DFT results

- Hg9O6Br2 [P-1]: HSE theoretical direct band gap 2.33 eV
- GaIrS3 [Cmc21]: DD-r2SCANH with spin-orbit coupling offset of the lowest direct gap above the band gap computed with DD-r²SCANH 0.04 eV